[GGA-PBEsol] YScAlN3 (space group P2/c), (2+2) SL: heat of formation = -1.61 eV/atom